Simulation summary

1. BaInGa2Ge in C2: r²SCAN+SOC density of states within about 0.4 eV of the Fermi level 0.312 states/eV per atom
2. TaVGe in Pnma, Zr substituting for vanadium, 25% Zr doping: mBEEF density of states within about 0.4 eV of the Fermi level 0.395 states/eV per atom